Calculated properties

## amorphous InGaZnO4 of low density (5.24 g/cm³), O atom (neighbours Ga at 1.80 Å (which has 2 O), Ga at 1.86 Å (4 O), Zn at 2.04 Å (4 O); 3.03 Å from the defect) at an O vacancy holding one H (charge 0; as H on metal; the missing O was bonded to 2 Ga and 1 Zn; nearest metals Ga at 2.1 Å, Ga at 2.5 Å, Zn at 2.7 Å, Ga at 3.4 Å and In at 3.4 Å)
r²SCAN results
remark: a learned potential made the glass; this form is never the stable one in HSE06
s-projected atomic spin population (PAW sphere): 0.006 electrons
p component of the local spin magnetization in the PAW sphere: 0.079 electrons

## uncovered monoclinic HfO2 (001), etch step CH2F2(g) → CH2F (on 1 Hf and 1 O) + F (on 2 Hf), with the surface's Hf-O parted (CH2F2 breaking its C-F bond), surface unit cell of 1.06 nm²
r²SCAN+rVV10 results
remark: not checked against measurements; the surface is metastable, as it has a lower form
pre-reaction adsorption energy, negative for a bound state: -0.83 eV
reaction energy with the separated reactants as the zero of energy: -3.52 eV

## N on O's site in amorphous In-Ga oxide (In:Ga = 1:5), at an O site originally bonded to Ga at 1.84 Å, Ga at 1.91 Å, Ga at 1.95 Å
HSE06 (relaxed in HSE06) results
remark: a learned potential made the glass; not checked against measurements, and a related check on crystals missed; one site in one model
transition level ε(+/0) measured down from the CBM: 1.38 eV
transition level ε(0/−) measured down from the CBM: 1.34 eV
transition level ε(+/−) measured from the VBM: 1.69 eV
transition level ε(+/0) measured from the VBM: 1.67 eV
transition level ε(0/−) measured from the VBM: 1.71 eV

## ZrCp(NMe2)3 adsorbed on Si(100)-(2×1), with one F on each dimer atom, coverage 0.85 per nm², reacted: split into ZrC9H17N2F (with F from the surface, on F) and C2H6N (on Si), 1 Zr-N bond opened
ωB97M-V//r²SCAN+rVV10 results
remark: not checked against measurements; other products may be lower
reactive adsorption energy relative to the gas-phase molecule (negative = exothermic): -2.01 eV